DFT results

tetragonal (P42/nmc) ZrO2 with Ce on 12.5% of the cation sites, clamped to the polar phase's (001) plane at +2% biaxial strain, in its own lowest orientation, one quasi-random Zr28Ce4O64 cell by HSE06 on r2SCAN+rVV10 geometries (remark: not checked against measurements; the tetragonal cell is distorted, and is tetragonal only on average) => calculated electronic band gap (counting any defect levels) 4.01 eV
aqueous-phase reaction [Sn(H2O)5]²⁺ + C2H8N2 → [Sn(C2H8N2)(H2O)2]²⁺ + 3 H2O, ligand, in any protonation state: ethylenediamine by LC-ωPBE-D3(BJ)/SMD//B3LYP-D4 with no outer waters (remark: the same calculation in ωB97M-V/SMD missed its lab check; the method's mean absolute error on like measurements is 8.8 log units) => common logarithm of the equilibrium binding constant at 25 °C 18.1
amorphous InGaZnO4, O atom (bonded to 1 Ga and 2 Zn; 2.93 Å from the defect) at an O vacancy holding one H (charge -1; as H on metal; the missing O was bonded to 1 In and 3 Zn; nearest metals Zn at 1.7 Å, Zn at 1.9 Å, Zn at 2.6 Å, In at 3.1 Å and Ga at 3.3 Å) by DFT (r2SCAN) (remark: such values missed their lab check; a learned potential made the glass; metals trap two of the electrons, and in HSE06 such forms are almost never as stable as charge +1) => C_Q (e²qQ/h) of ¹⁷O 4.78 MHz, EFG tensor asymmetry 0.50
rutile TiO2 supercell (8 formula units) containing 2 interstitial H plus 1 Pb substituting for Ti, lowest-energy config. found, stress = 0, SG Cm, ideal rutile axes, a ≤ b by DFT (LDA) (remark: not checked against measurements) => unit-cell dimension a 4.598 Å, unit-cell dimension b 4.931 Å, unit-cell dimension c 3.008 Å, V_cell/Z 33.94 Å3, largest absolute difference between a cell angle and 90° 5.5 deg